{"compound": "CHCHCHC adsorbed on Rh(211)", "method": "optB88-vdW//rev-vdW-DF2", "remark": "the same calculation in rev-vdW-DF2 missed its lab check", "formation energy relative to CH4(g) and H2(g) [eV]": 3.36}
{"compound": "adsorbed CCC(C)O on Mo(321)", "method": "optB88-vdW//rev-vdW-DF2", "remark": "the same calculation in rev-vdW-DF2 missed its lab check", "E_form (ref. CH4(g), H2O(g), H2(g)) [eV]": 3.74}
{"compound": "CHCC adsorbed on Ni(111)", "method": "RPBE//rev-vdW-DF2", "remark": "the same calculation in rev-vdW-DF2 missed its lab check", "formation energy relative to CH4(g) and H2(g) [eV]": 5.44}
{"compound": "interstitial hydrogen in amorphous In2O3", "system": "mean over sites, Fermi level at the conduction band minimum, against ½H2", "method": "HSE06 (relaxed in HSE06)", "remark": "a learned potential made the glass; not checked against measurements", "defect formation energy E^f[X^q] for q = +1 [eV]": -1.34, "formation energy in charge state -1 (hydride configurations only for charge -1) [eV]": 1.49}
{"compound": "SiHCl adsorbed on δ-Ni2Si(100) (b < a < c setting) with Ni termination", "method": "optB88-vdW//rev-vdW-DF2", "remark": "the same calculation in rev-vdW-DF2 missed its lab check", "E_form (ref. SiH4(g), HCl(g), H2(g)) [eV]": -2.00}
{"compound": "adsorbed CH3C(O)2CHC(CH3)O on Ru(10-15)", "method": "RPBE//rev-vdW-DF2", "remark": "the same calculation in rev-vdW-DF2 missed its lab check", "E_form (ref. CH4(g), H2O(g), H2(g)) [eV]": 6.28}
{"compound": "SiH3SiH2SiH2 adsorbed on Si-terminated C54-TiSi2(111) precovered with 10.3 Cl per nm²", "system": "1.36 nm² cell", "method": "r2SCAN+rVV10//rev-vdW-DF2", "remark": "the same calculation in rev-vdW-DF2 missed its lab check on clean surfaces; the surface itself rearranges; the layer rearranges into a lower form than its reference; the layer has a lower arrangement that the search missed; may include a further rebuilding of the surface", "formation energy relative to SiH4(g) and H2(g) [eV]": 0.25, "coverage-induced change in adsorption energy from the clean surface (positive if weaker) [eV]": 1.05}
{"compound": "COH(ads) on the mixed Sc–Si termination of ScSi(010) (unit cell edges c < a < b)", "method": "RPBE//rev-vdW-DF2", "remark": "the same calculation in rev-vdW-DF2 missed its lab check; the program warned about an electronic state; some starts fell apart, so it may be short-lived", "E_form (ref. CH4(g), H2O(g), H2(g)) [eV]": 2.80}
{"compound": "one H sitting in an O vacancy of amorphous In-Ga oxide having In:Ga = 1:1", "system": "mean over 4 sites with 3 In + 1 Ga around the site, Fermi level at the conduction band minimum, against ½O2 and ½H2", "method": "HSE06", "remark": "a learned potential made the glass; not checked against measurements; some of its traps are shallow in r2SCAN, and may ionise in a larger cell", "defect formation energy E^f[X^q] for q = -1 [eV]": 4.69}
{"compound": "MoCp(NH) adsorbed on Mo/N-terminated β-Mo2N(001)", "method": "RPBE//rev-vdW-DF2", "remark": "the same calculation in rev-vdW-DF2 missed its lab check", "formation energy (reference phases: Mo(s), CH4(g), NH3(g), H2(g)) [eV]": 5.62}
{"compound": "MeCp adsorbed on Ir(211)", "method": "optB88-vdW//rev-vdW-DF2", "remark": "the same calculation in rev-vdW-DF2 missed its lab check", "formation energy relative to CH4(g) and H2(g) [eV]": 3.64}
{"compound": "CH3CH2CH2CH2 on Si-terminated hexagonal MoSi2(10-11)", "method": "rev-vdW-DF2", "remark": "this method missed its lab check", "formation energy relative to CH4(g) and H2(g) [eV]": 1.70}